According to PBE+D3(BJ), Sn5Zn3O8 [P4mm, No. 99] has a mean atomic volume of 16.9 Å³ per atom. According to vdW-DF, VAsCl [Amm2, No. 38] (remark: doubtful: it includes the strain energy of another functional's geometry) has a formation enthalpy of -0.59 eV per atom.